Simulation summary

CCSD(T)//PBE0-D3(BJ) predicts that the gas-phase reaction CrF4 → CrF3 + F has a bond dissociation enthalpy, ΔH_298 of 358.8 kJ mol⁻¹.

PBE0-D3(BJ) predicts that the gas-phase reaction ZrCl3(NHEt) → ZrCl3 + NHEt (remark: not checked against measurements) has a bond dissociation enthalpy, ΔH_298 of 386.1 kJ mol⁻¹ and an entropy change of the reaction at 298 K and 1 bar of 167 J/(mol K).

PBE0-D3(BJ) gives the gas-phase reaction ReCp(CO)2(py) → ReCp(CO)(py) + CO (py: pyridine) (remark: not checked against measurements; a ground state's spin is unsure) a bond dissociation enthalpy, ΔH_298 of 293.9 kJ mol⁻¹ and an entropy change of the reaction at 298 K and 1 bar of 161 J/(mol K).

r2SCAN-D4//PBE0-D3(BJ) predicts that the gas-phase reaction InCl3(thf) → InCl3 + THF (thf: tetrahydrofuran) (remark: this method missed its lab check) has a bond dissociation enthalpy, ΔH_298 of 110.0 kJ mol⁻¹.

ωB97M-V//PBE0-D3(BJ) predicts that the gas-phase reaction WCl4(NMe2)2 → WCl4(NMe2) + NMe2 (remark: not checked against measurements; unsure, as CCSD(T) disagrees) has a bond dissociation enthalpy, ΔH_298 of 181.3 kJ mol⁻¹, a Gibbs energy change on reaction at 298 K and 1 bar of 121 kJ mol⁻¹, a Gibbs energy change on reaction at 500 K and 1 bar of 80 kJ mol⁻¹ and a Gibbs energy change on reaction at 700 K and 1 bar of 40 kJ mol⁻¹.

r2SCAN-D4//PBE0-D3(BJ) predicts that the gas-phase reaction In(nacnac) → In + nacnac (nacnac: N,N'-dimethyl-2,4-pentanediiminato) (remark: not checked against measurements; spin-orbit coupling is treated only roughly) has a bond dissociation enthalpy, ΔH_298 of 324.9 kJ mol⁻¹.

PBE0-D3(BJ) predicts that the gas-phase reaction Mo(CO)5(SMe2) → Mo(CO)5 + Me2S (remark: this method missed its lab check) has a bond dissociation enthalpy, ΔH_298 of 138.3 kJ mol⁻¹ and an entropy change of the reaction at 298 K and 1 bar of 163 J/(mol K).

ωB97M-V//PBE0-D3(BJ) gives the gas-phase reaction La(Me-amd)3 → La(Me-amd)2 + Me-amd (Me-amd: N,N'-dimethylacetamidinato) (remark: not checked against measurements) a bond dissociation enthalpy, ΔH_298 of 456.3 kJ mol⁻¹, a Gibbs energy change on reaction at 298 K and 1 bar of 406 kJ mol⁻¹, a Gibbs energy change on reaction at 500 K and 1 bar of 368 kJ mol⁻¹ and a Gibbs energy change on reaction at 700 K and 1 bar of 331 kJ mol⁻¹.

PBE0-D3(BJ) gives the gas-phase reaction Zr(SiH3)Cl3 → ZrCl3 + SiH3 (remark: not checked against measurements) a bond dissociation enthalpy, ΔH_298 of 225.8 kJ mol⁻¹ and an entropy change of the reaction at 298 K and 1 bar of 153 J/(mol K).

r2SCAN-D4//PBE0-D3(BJ) predicts that the gas-phase reaction PbH → Pb + H (remark: spin-orbit coupling is treated only roughly) has a bond dissociation enthalpy, ΔH_298 of 178.6 kJ mol⁻¹.

ωB97M-V//PBE0-D3(BJ) gives the gas-phase reaction Zr(NH2)(OMe)3 → Zr(NH2)(OMe)2 + OMe (remark: not checked against measurements) a bond dissociation enthalpy, ΔH_298 of 464.5 kJ mol⁻¹, a Gibbs energy change on reaction at 298 K and 1 bar of 414 kJ mol⁻¹, a Gibbs energy change on reaction at 500 K and 1 bar of 376 kJ mol⁻¹ and a Gibbs energy change on reaction at 700 K and 1 bar of 337 kJ mol⁻¹.

ωB97M-V//PBE0-D3(BJ) predicts that the gas-phase reaction GaMe2(Me-amd) → GaMe2 + Me-amd (Me-amd: N,N'-dimethylacetamidinato) (remark: not checked against measurements; unsure, as CCSD(T) disagrees) has a bond dissociation enthalpy, ΔH_298 of 401.8 kJ mol⁻¹, a Gibbs energy change on reaction at 298 K and 1 bar of 347 kJ mol⁻¹, a Gibbs energy change on reaction at 500 K and 1 bar of 307 kJ mol⁻¹ and a Gibbs energy change on reaction at 700 K and 1 bar of 267 kJ mol⁻¹.

ωB97M(2)//PBE0-D3(BJ) predicts that the gas-phase reaction WI6 → WI5 + I has a bond dissociation enthalpy, ΔH_298 of 55.9 kJ mol⁻¹.

ωB97M(2)//PBE0-D3(BJ) gives the gas-phase reaction CrO3 → CrO2 + O (remark: not checked against measurements; far from the other functionals) a bond dissociation enthalpy, ΔH_298 of 533.8 kJ mol⁻¹.

CCSD(T)//PBE0-D3(BJ) gives the gas-phase reaction GeCl3(NMe2) → GeCl2(NMe2) + Cl a bond dissociation enthalpy, ΔH_298 of 372.4 kJ mol⁻¹.

ωB97M-V//PBE0-D3(BJ) gives the gas-phase reaction PbF4 → PbF3 + F a bond dissociation enthalpy, ΔH_298 of 302.2 kJ mol⁻¹, a Gibbs energy change on reaction at 298 K and 1 bar of 258 kJ mol⁻¹, a Gibbs energy change on reaction at 500 K and 1 bar of 227 kJ mol⁻¹ and a Gibbs energy change on reaction at 700 K and 1 bar of 197 kJ mol⁻¹.

ωB97M(2)//PBE0-D3(BJ) gives the gas-phase reaction SeMe(tBu) → SeMe + tBu a bond dissociation enthalpy, ΔH_298 of 254.9 kJ mol⁻¹.

ωB97M(2)//PBE0-D3(BJ) gives the gas-phase reaction Ge(NMe2)3(OiPr) → Ge(NMe2)3 + OiPr (remark: not checked against measurements) a bond dissociation enthalpy, ΔH_298 of 392.7 kJ mol⁻¹.

ωB97M(2)//PBE0-D3(BJ) gives the gas-phase reaction Zr(SiMe3)(NMe2)3 → Zr(NMe2)3 + SiMe3 (remark: not checked against measurements) a bond dissociation enthalpy, ΔH_298 of 267.5 kJ mol⁻¹.

CCSD(T)//PBE0-D3(BJ) gives the gas-phase reaction B(NMe2)2 → B(NMe2) + NMe2 (remark: not checked against measurements) a bond dissociation enthalpy, ΔH_298 of 314.7 kJ mol⁻¹.

ωB97M(2)//PBE0-D3(BJ) gives the gas-phase reaction SrEt2 → SrEt + Et (remark: not checked against measurements) a bond dissociation enthalpy, ΔH_298 of 165.3 kJ mol⁻¹.

PBE0-D3(BJ) gives the gas-phase reaction TaF4(NEt2) → TaF4 + NEt2 (remark: not checked against measurements) a bond dissociation enthalpy, ΔH_298 of 344.7 kJ mol⁻¹ and an entropy change of the reaction at 298 K and 1 bar of 190 J/(mol K).

PBE0-D3(BJ) predicts that the gas-phase reaction MgCp(OMe) → MgCp + OMe (remark: not checked against measurements) has a bond dissociation enthalpy, ΔH_298 of 365.7 kJ mol⁻¹ and an entropy change of the reaction at 298 K and 1 bar of 151 J/(mol K).

ωB97M-V//PBE0-D3(BJ) gives the gas-phase reaction Hf(SMe)4 → Hf(SMe)3 + SMe (remark: not checked against measurements) a bond dissociation enthalpy, ΔH_298 of 382.2 kJ mol⁻¹, a Gibbs energy change on reaction at 298 K and 1 bar of 331 kJ mol⁻¹, a Gibbs energy change on reaction at 500 K and 1 bar of 294 kJ mol⁻¹ and a Gibbs energy change on reaction at 700 K and 1 bar of 257 kJ mol⁻¹.